Simulation summary

LAK on r2SCAN geometries run on a-InGaZnO4 (cooling rate 3 K/ps), In atom (with a share of the trapped electrons; neighbours O at 2.05, 2.20 and 2.29 Å; H at 1.79 Å; nearest metal In at 2.85 Å; 1.79 Å from the defect) at an O vacancy holding one H (charge -1; as H on metal; the missing O was bonded to 3 In; nearest metals In at 1.9 Å, In at 1.9 Å, In at 2.0 Å, Zn at 2.9 Å and Ga at 3.5 Å) (remark: such values missed their lab check, which had only other elements; a learned potential made the glass; metals trap two of the electrons, and in HSE06 such forms are almost never as stable as charge +1; includes a lasting rearrangement of the glass) finished: quadrupole coupling C_Q of ¹¹⁵In = 208 MHz, field-gradient asymmetry η = 0.63